{"formula": "NbSnS2Se2", "sg": "P-3m1, No. 164", "xc": "rVV10", "remark": "without LO-TO splitting", "highest-frequency Γ mode without LO–TO splitting [cm⁻¹]": 336}